Calculated properties

gas-phase ion-pair formation e⁻ + Zr(OtBu)2 → Zr(OtBu)⁺ + OtBu⁻ + e⁻
functional: r2SCAN-D4//ωB97X-D3(BJ)
remark: not checked against measurements
thermochemical threshold at 0 K: 8.85 eV

gas-phase dissociative electron attachment e⁻ + CF2=CFCH=CH2 → CH2CHCFCF + F⁻, parent molecule: 1,1,2-trifluoro-1,3-butadiene
functional: CCSD(T)//ωB97X-D3(BJ)
remark: not checked against measurements
thermochemical threshold at 0 K: 2.13 eV

the gas-phase dissociative electron attachment e⁻ + SnH2(NH3) → SnH(NH3) + H⁻
functional: r2SCAN-D4//ωB97X-D3(BJ)
remark: not checked against measurements
thermochemical threshold at 0 K: 2.01 eV

the gas-phase dissociative ionization e⁻ + MoMeCl → MoMe⁺ + Cl + 2 e⁻
functional: CCSD(T)//ωB97X-D3(BJ)
remark: not checked against measurements
thermochemical threshold at 0 K: 11.36 eV

Cl atom elimination from RuCl2(CO)3 upon gas-phase electron capture to leave the RuCl(CO)3⁻ anion
functional: B2GP-PLYP-D3(BJ)//ωB97X-D3(BJ)
remark: not checked against measurements
thermochemical threshold at 0 K: -0.22 eV

gas-phase dissociative ionization e⁻ + In(NHMe) → In⁺ + NHMe + 2 e⁻
functional: CCSD(T)//ωB97X-D3(BJ)
remark: not checked against measurements
thermochemical threshold at 0 K: 8.49 eV

PbO⁺ + F + 2e⁻ channel in electron ionization of gaseous PbOF
functional: PBE0-D3(BJ)//ωB97X-D3(BJ)
remark: not checked against measurements
thermochemical threshold at 0 K: 11.86 eV

reaction CoF4(g) + e⁻ → CoF3⁺(g) + F⁻(g) + e⁻
functional: r2SCAN-D4//ωB97X-D3(BJ)
remark: not checked against measurements; a ground state's spin is unsure
thermochemical threshold at 0 K: 11.66 eV

electron-attachment-induced CO loss from gas-phase AuCl(CO) giving AuCl⁻
functional: r2SCAN-D4//ωB97X-D3(BJ)
remark: not checked against measurements
thermochemical threshold at 0 K: 0.45 eV

electron-induced loss of a singly charged chlorine cation from gas-phase SbFCl2 leaving neutral SbFCl and 2 free electrons
functional: PBE0-D3(BJ)//ωB97X-D3(BJ)
remark: not checked against measurements
thermochemical threshold at 0 K: 16.45 eV

the gas-phase dissociative electron attachment e⁻ + AuF3 → AuF2⁻ + F
functional: B2GP-PLYP-D3(BJ)//ωB97X-D3(BJ)
remark: not checked against measurements
thermochemical threshold at 0 K: -2.63 eV

the gas-phase ion-pair formation e⁻ + Mg(OH) → Mg⁺ + OH⁻ + e⁻
functional: CCSD(T)//ωB97X-D3(BJ)
remark: not checked against measurements
thermochemical threshold at 0 K: 8.96 eV

the gas-phase dissociative ionization e⁻ + RuF(CO)3 → RuF(CO)2 + CO⁺ + 2 e⁻
functional: CCSD(T)//ωB97X-D3(BJ)
remark: not checked against measurements
thermochemical threshold at 0 K: 15.03 eV

electron-induced loss of a singly charged hydrogen cation from gas-phase GeH2I2 leaving neutral GeHI2 and 2 free electrons
functional: ωB97M-V//ωB97X-D3(BJ)
remark: not checked against measurements
thermochemical threshold at 0 K: 16.66 eV

gas-phase dissociative ionization e⁻ + i-C3F7CN → i-C3F7 + CN⁺ + 2 e⁻, parent molecule: heptafluoroisobutyronitrile
functional: r2SCAN-D4//ωB97X-D3(BJ)
thermochemical threshold at 0 K: 18.36 eV

the gas-phase dissociative ionization e⁻ + InMe(O2CH) → In(O2CH) + CH3⁺ + 2 e⁻
functional: B2GP-PLYP-D3(BJ)//ωB97X-D3(BJ)
remark: not checked against measurements
thermochemical threshold at 0 K: 10.39 eV

Br atom elimination from SbOBr3 upon gas-phase electron capture to leave the SbOBr2⁻ anion
functional: r2SCAN-D4//ωB97X-D3(BJ)
remark: not checked against measurements
thermochemical threshold at 0 K: -1.85 eV

electron-attachment-induced H2O loss from gas-phase YCl3(OH2) giving YCl3⁻
functional: CCSD(T)//ωB97X-D3(BJ)
remark: not checked against measurements
thermochemical threshold at 0 K: -0.35 eV

gas-phase ion-pair formation e⁻ + Hf(EtCp) → Hf⁺ + EtCp⁻ + e⁻
functional: ωB97M-V//ωB97X-D3(BJ)
remark: not checked against measurements; spin-contaminated; an atom's spin-orbit lowering may be too small
thermochemical threshold at 0 K: 8.95 eV

gas-phase dissociative electron attachment e⁻ + V(NEtMe)4 → V(NEtMe)3⁻ + NEtMe
functional: B2GP-PLYP-D3(BJ)//ωB97X-D3(BJ)
remark: not checked against measurements
thermochemical threshold at 0 K: 2.72 eV

dipolar dissociation (DD) channel e⁻ + Co(CO)(NO)(PH3) → [NO]⁻ + [Co(CO)(PH3)]⁺ + e⁻ (gas phase)
functional: B2GP-PLYP-D3(BJ)//ωB97X-D3(BJ)
remark: not checked against measurements
thermochemical threshold at 0 K: 7.56 eV

electron-attachment-induced PH3 loss from gas-phase TaCl5(PH3) giving TaCl5⁻
functional: ωB97M-V//ωB97X-D3(BJ)
remark: not checked against measurements; far from the other functionals
thermochemical threshold at 0 K: -2.13 eV

the gas-phase dissociative electron attachment e⁻ + FSO3H → SO2(OH) + F⁻, parent molecule: fluorosulfonic acid
functional: r2SCAN-D4//ωB97X-D3(BJ)
remark: not checked against measurements
thermochemical threshold at 0 K: 1.12 eV

dissociative attachment process e + SF4Br → F⁻ + SF3Br in the gas phase
functional: B2GP-PLYP-D3(BJ)//ωB97X-D3(BJ)
remark: not checked against measurements; a species has a lower, rearranged form; the neutral has a lower form
thermochemical threshold at 0 K: -1.92 eV